compound	symmetry	case	experiment	method	enthalpy of formation [eV atom⁻¹]
α′-FeCo	-	-	-	GGA-PBE	-0.07
Sr2Co2O5	No. 26	-	-	HSE06	-2.06
Rb5FeO4	No. 31	-	-	r²SCAN	-1.41
manganese(II) oxide	No. 31	-	MnO (manganosite, Fm-3m): formation enthalpy -385.22 kJ/mol (298 K, calorimetry)	PBE+U	-1.98
Y2GeTe4	No. 166	-	-	r²SCAN+rVV10	-1.13
half-Heusler LiMgP	F-43m	-	-	HSEsol	-0.86
ScCrC2	No. 194	no spin	-	r²SCAN	-0.36
LiTiNiAl	No. 119	-	-	GGA-PBE	-0.40
Ca(H2PO4)2·H2O	No. 2	-	formation enthalpy -3409.7 kJ/mol for Ca(H2PO4)2(H2O) (single crystal, 298 K)	r²SCAN+rVV10	-1.94
vanadium sesquioxide	No. 73	-	V2O3 (R-3c): formation enthalpy -1228 kJ/mol (298 K)	r²SCAN	-2.65
phosphorus pentoxide	No. 150	-	P2O5 (phase not stated): formation enthalpy -1506 kJ/mol (298 K)	r²SCAN+rVV10	-2.09
Ca5Fe3O8	No. 22	-	-	r²SCAN+U	-2.57
metaarsenic acid	No. 1	-	-	r²SCAN+rVV10	-1.19
Cs2TiS4	Cmcm	-	-	r²SCAN+rVV10	-1.38
Pb2HgTiO5	No. 99	-	-	r²SCAN	-1.67
NaIn4Br5	No. 63	-	-	r²SCAN+rVV10	-0.90
Na2Ti2Bi2O	I4/mmm	-	-	r²SCAN	-1.11
Ra2MgUO6	No. 186	-	-	r²SCAN	-3.20
ScFe6Co6	No. 12	-	-	GGA-PBE	-0.06
GdRhZn	No. 62	-	-	r²SCAN	-0.71
Ta4Re3Cu	No. 229	-	-	GGA-PBE	-0.26
La3SbSe3	No. 5	-	-	HSEsol	-2.09
KAg2VS4	No. 121	-	-	r²SCAN+rVV10	-0.77
NSe2Br3	No. 42	-	-	r²SCAN+D4	0.18